Crystal, System, Method, Remark, Net W growth per cycle (100 °C) [atoms/nm²]
"thermal (plasma-free) ALD of W on W(110), W(CO)6 + O3 chemistry", "doses: 10 Pa for 2 s then 100 Pa for 10 s, with 5 s purges", a mean-field microkinetic model on r2SCAN+rVV10//rev-vdW-DF2 (worse than guessing on published processes), "this model missed its lab check; the growth of metal is probably false, as such processes give oxides; the model has no sink for the precursor's carbon, so any that stays limits growth; saturation is unsure, as dense layers rebuild the surface; no growth of W, with solid WO3 favoured; that may be false, as this functional puts deposition too far uphill", 0.00